First-principles data

At the BEEF-vdW level, ZrMoS3Te (P3m1) shows an average DOS within approximately ±0.2 eV of the Fermi level of 0.722 states/eV per atom and a largest local magnetic moment (spin contribution) of 0.000 μ_B.

At the OFR2 level, tetragonal Ru2Ga3 (I4/mmm) (uniaxial [100] strain of +1.5%) shows a volume per atom of 13.7 Å^3/atom.

According to GGA-PBEsol, tetragonal SrCa2Zn3 (P4/mmm) has a bulk modulus K of 34 GPa.

At the GGA-PBEsol level, monoclinic Ba2SrMg2As4 (C2/m) shows a minimum optical phonon frequency ω_min at the Γ point (imaginary modes negative) of 75.17 cm-1.

At the MS-PBEl level, hexagonal Fr6S2IBr (P-6m2) shows a volume per atom of 60.7 Å^3/atom.

At the AM05 level, trigonal Hf5FeS6 (P-31m) (remark: not the ground state) shows an average DOS within approximately ±0.4 eV of the Fermi level of 0.541 states/eV per atom, a spin polarization near the Fermi level of 1.84 % and a largest local magnetic moment (spin contribution) of 2.819 μ_B.

At the optPBE-vdW level, lithium niobate-type MgTiO3 (under biaxial strain of +2% in the (10-10) plane, other dimensions fixed) shows a computed smallest direct gap of 3.499 eV. In the lab, unstrained MgTiO3 (R-3) shows a band gap of 3.7 eV (298 K).

According to DD-r2SCANH, monoclinic Cs3KAu2AsP (Pm) (biaxially strained by -2% in the (001) plane) has a computed band-gap energy of 1.70 eV.

According to GGA-PBEsol, cubic Hf3Sn (Pm-3m) has a volume per atom of 20.9 Å^3/atom.

According to r²SCAN, cubic CuBC4N4 (P-43m) (under biaxial strain of -2.4% in the (001) plane, other dimensions fixed) has a ⟨dNN⟩ of 1.263 Å, a shortest C–X distance (X in the first shell) of 1.148 Å and a maximum first-shell C–neighbour separation r_max of 1.148 Å.

According to PBEsol+DMFT, orthorhombic TaTiB4 (Pmmm) ((1+1) SL) has a maximum dynamically screened moment of a d shell in the paramagnetic state of 0.057 μ_B, a largest instantaneous d-shell moment m_inst of 1.558 μ_B and a quasi-particle mass in units of the bare band mass of 1.054.

According to GGA-PBEsol, hexagonal ZrP2 (P6/mmm) (remark: without LO-TO splitting) has a maximum zone-center phonon frequency (no LO-TO splitting) of 285 cm-1.